Simulation summary

We ran r2SCAN+rVV10 on Tl(0001) deposited on CaCO₃(10−14) and found that its spacing is 2.83 Å. When Sb(0001) on AlF3(11−20) (rhombohedral trifluoride structure) is calculated with r2SCAN+rVV10, the spacing is 2.19 Å. When Ru(0001) on AlF3(10−10) (rhombohedral trifluoride structure) is calculated with r2SCAN+rVV10, the spacing is 2.98 Å. We ran r2SCAN+rVV10 on Cr(110) deposited on Nb₂O₅(111) and found that its spacing is 1.30 Å. We ran r2SCAN+rVV10 on CuAu(101) deposited on rutile-type TiO₂(110) and found that its spacing is 1.98 Å. When Pt(111) deposited on Nb₂O₅(111) is calculated with r2SCAN+rVV10, the spacing is 1.96 Å. When Pb(111) on HfO2(100) (polar orthorhombic hafnia structure) is calculated with r2SCAN+rVV10, the spacing is 2.72 Å. When Rh(111) deposited on corundum-type Ga₂O₃(01−12) is calculated with r2SCAN+rVV10, the spacing is 2.00 Å. When Rh(001) on TiO2(101) (anatase structure) is calculated with r2SCAN+rVV10, the spacing is 1.71 Å. We ran r2SCAN+rVV10 on CuZn(110) deposited on Sr-terminated SrHfO₃(101) and found that its spacing is 2.57 Å. We ran r2SCAN+rVV10 on Ti(0001) on CaF2(111) (fluorite structure) and found that its spacing is 2.29 Å. We ran r2SCAN+rVV10 on Bi(0001) deposited on tetragonal zirconia-type HfO₂(101) and found that its spacing is 2.55 Å. When Ag(111) deposited on Ca-terminated CaSnO₃(010) is calculated with r2SCAN+rVV10, the spacing is 2.61 Å. We ran r2SCAN+rVV10 on Ag(001) on LaInO3(100) (orthorhombic perovskite structure) and found that its spacing is 1.99 Å. When CuZn(110) deposited on Y₂SiO₅(−111) is calculated with r2SCAN+rVV10, the spacing is 2.04 Å. When CuZn(110) deposited on Hf-terminated SrHfO₃(101) is calculated with r2SCAN+rVV10, the spacing is 2.29 Å. We ran r2SCAN+rVV10 on Pt(111) on LiGaO2(100) (β-NaFeO2 structure) and found that its spacing is 2.11 Å. We ran r2SCAN+rVV10 on Pb(111) deposited on SnO2-terminated BaSnO₃(001) and found that its spacing is 2.52 Å. When Os(0001) on CaMoO4(001) (scheelite structure) is calculated with r2SCAN+rVV10, the spacing is 1.93 Å. We ran r2SCAN+rVV10 on V(110) deposited on MgF₂(100) and found that its spacing is 1.87 Å. When AgMg(110) deposited on VC(110) is calculated with r2SCAN+rVV10, the spacing is 1.90 Å. When Co(0001) on Pb-ended PbTiO3(100) (tetragonal perovskite structure) is calculated with r2SCAN+rVV10, the spacing is 2.30 Å. When Cr(110) deposited on MgO(001) is calculated with r2SCAN+rVV10, the spacing is 2.47 Å. We ran r2SCAN+rVV10 on Cu(111) deposited on tetragonal zirconia-type ZrO₂(001) and found that its spacing is 1.94 Å. We ran r2SCAN+rVV10 on Pt3Sn(111) on Sr-ended SrSnO3(010) (orthorhombic perovskite structure) and found that its spacing is 2.66 Å. We ran r2SCAN+rVV10 on Mo(110) deposited on LaOBr(001) and found that its spacing is 2.41 Å. We ran r2SCAN+rVV10 on Sn(100) on Sn-ended SrSnO3(010) (orthorhombic perovskite structure) and found that its spacing is 2.18 Å. When Au(111) deposited on BaWO₄(001) is calculated with r2SCAN+rVV10, the spacing is 2.65 Å. We ran r2SCAN+rVV10 on Au(111) deposited on rutile-type SiO₂(110) and found that its spacing is 2.43 Å. We ran r2SCAN+rVV10 on Pd(111) deposited on BeAl₂O₄(100) and found that its spacing is 1.97 Å. We ran r2SCAN+rVV10 on Pt(111) on Sr2TiO4(001) (K2NiF4 structure) and found that its spacing is 2.57 Å. We ran r2SCAN+rVV10 on Pt(001) deposited on PbF₂(111) and found that its spacing is 2.07 Å.